Computed values

Within r²SCAN+rVV10, orthorhombic BiTi8O7 (010) on hexagonal BaAgP (11-20), lattice match 2 is found to have a shortest distance across of 2.48 Å and an interface dipole of 0.309 eV. fcc Ni (111) on rhombohedral KTbS2 (0001) was studied in r²SCAN+rVV10, where its shortest distance across equals 3.24 Å and its interface dipole equals 3.05 eV. Within r²SCAN+rVV10, 3C-Ag (100) on orthorhombic KAuO2 (010) is found to have a shortest distance across of 3.21 Å and an interface dipole of 1.68 eV. Within r²SCAN+rVV10, face-centered cubic Au (111) on orthorhombic In4Te3 (010) is found to have a shortest distance across of 2.68 Å and an interface dipole of 0.876 eV.